Q: What does r²SCAN give for BaTi2O5 in C2/m, #12 (at 12 GPa)?
A: The CBM effective mass is 0.89 m₀.

Task: estimate the r²SCAN result for NaMoIn2F6 in Fm-3m, #225.
Answer: CBM effective mass 0.44 m₀

Task: estimate the r²SCAN result for SrNiSO6 in P312, #149.
Answer: CBM effective mass 2.90 m₀

Task: estimate the HLE17 result for NaAgTlPO4 in I-4, #82 (at the lattice parameters of KNaTlPO4).
Answer: CBM effective mass 0.80 m₀

Q: What does r²SCAN give for CdI3 in C2, #5 (under biaxial strain of +0.8% in the (100) plane) (remark: doubtful)?
A: The CBM effective mass is 1.27 m₀.

Q: What does MS0 give for NaAg3HfS4 in Ima2, #46?
A: The CBM effective mass is 0.46 m₀.

Q: What does DFT-LDA give for CsKNb2O6 in Amm2, #38?
A: The CBM effective mass is 0.81 m₀.

Task: estimate the r²SCAN result for CsMg2I5 in C2, #5.
Answer: CBM effective mass 0.33 m₀

Q: What does HSE give for Al4As3Sb in R3m, #160 (+2% axial strain in the [0001] direction)?
A: The CBM effective mass is 0.32 m₀.

Q: What does r2SCAN+D3(BJ)-ATM give for C8H10ClNO in P-1, #2?
A: The CBM effective mass is 2.85 m₀.

Q: What does r²SCAN give for Pb3Sn2CdTe6 in C2/m, #12 (remark: doubtful: the gap is so narrow that the bands may be inverted)?
A: The CBM effective mass is 0.17 m₀.

Task: estimate the r²SCAN result for Pb6Zn4Se4TeS5 in Pm.
Answer: CBM effective mass 0.23 m₀

Q: What does r²SCAN give for Mg2CdHgTe4 in I-4 (-1.5% biaxial strain in the (001) plane)?
A: The CBM effective mass is 0.15 m₀.

Q: What does HSE give for r-BN in R3m (+1.5% shear strain between [1-100] and [11-20])?
A: The CBM effective mass is 0.48 m₀.

Experimentally, Kr (solid, Fm-3m) has an electron mass of 0.5 m_e (from Wannier series of methyl iodide impurity, impurity absorption spectra).
Task: estimate the r²SCAN result for Kr in Fm-3m, #225.
Answer: CBM effective mass 0.53 m₀

Task: estimate the rVV10 result for CS2 in Cmce, #64 (at 2 GPa) (remark: doubtful).
Answer: CBM effective mass 0.65 m₀

Q: What does r²SCAN give for MgAl2O4 in R3m, #160 (-3.6% axial strain in the [11-20] direction)?
A: The CBM effective mass is 0.44 m₀.

Q: What does vdW-DF2 give for Zn3InBiSe6 in R3, #146 (at the lattice parameters of Zn3TlInSe6)?
A: The CBM effective mass is 0.20 m₀.

Task: estimate the r²SCAN result for Pb6Ge4Se4TeS5 in Pm, #6.
Answer: CBM effective mass 0.24 m₀

Q: What does vdW-DF-C09 give for Sn4H6Cl10Ge4 in P-1?
A: The CBM effective mass is 1.27 m₀.

Q: What does HISS+SOC give for RbCuAg2Se2 in C2/m, #12?
A: The CBM effective mass is 0.42 m₀.

Q: What does GGA-PBEsol give for SnGeO4 in Cm, #8 (remark: doubtful: two programs disagree under PBEsol)?
A: The CBM effective mass is 0.21 m₀.

Task: estimate the revTPSS result for La2TiN2S2 in I4/mmm, #139 (remark: doubtful).
Answer: CBM effective mass 0.20 m₀

Q: What does r2SCAN+D3(BJ) give for C4H8N2O2Se in P-1, #2 (at 1.5 GPa) (remark: doubtful)?
A: The CBM effective mass is 3.49 m₀.

Q: What does HSE give for CaPb3Ge2O8 in C2, #5 (+1% uniaxial deformation along [010], cell otherwise fixed) (remark: doubtful)?
A: The CBM effective mass is 1.21 m₀.

Task: estimate the rev-vdW-DF2 result for S in P3_221, #154 (under biaxial strain of +4.5% in the (11-20) plane) (remark: doubtful: it relaxed to a cell whose proportions differ from the given one's by over 8%).
Answer: CBM effective mass 0.52 m₀

Task: estimate the r²SCAN result for Ba4PI5 in Immm, #71 (remark: doubtful).
Answer: CBM effective mass 0.53 m₀

Q: What does GGA-PBEsol give for In5GaAlP7 in R3m (+1.2% biaxial strain in the (0001) plane)?
A: The CBM effective mass is 0.09 m₀.

Q: What does r2SCAN+D3(BJ) give for LiH4PCO3 in P2_1/c, #14 (+2.4% uniaxial deformation along [010], cell otherwise fixed)?
A: The CBM effective mass is 0.62 m₀.

Task: estimate the r²SCAN result for Nb2Os3Sn2 in R3m, #160 (remark: doubtful: the gap is so narrow that the bands may be inverted).
Answer: CBM effective mass 0.31 m₀

Task: estimate the GGA-PBEsol result for Mg6SeS2Te3 in P31m, #157 (under biaxial strain of -0.5% in the (0001) plane).
Answer: CBM effective mass 0.22 m₀

Task: estimate the GGA-PBEsol result for Ga3AuO6 in P-1, #2.
Answer: CBM effective mass 1.30 m₀